Computed values

1. W on Ga's site with added H near the interface of amorphous Al2O3 on β-Ga2O3(-201), 0.3 Å into the β-Ga2O3 from interface 1: hybrid DFT (HSE06) (remark: one site in one model; this method missed its lab check) Fermi contact coupling of 183W at the atom carrying the most spin, charge state +1 -86.5 MHz
2. selenium vacancy with an added chlorine atom near the interface of amorphous HfO2 on monolayer WSe2, 1.6 Å into the monolayer WSe2 from interface 1: HSE06+D3(BJ) (remark: one site in one model; this method missed its lab check) Fermi contact coupling of 183W at the atom carrying the most spin, charge state 0 -2.0 MHz